According to DFT-HSE06, Cs$_4$Se$_2$TeS$_3$ in Cc (P1 site ordering, fraction of unlike pairs = 38%) (remark: doubtful: a label or description may not fit the structure that was computed) has an energy relative to the P1 order with 75% unlike pairs of -2.756 meV/atom.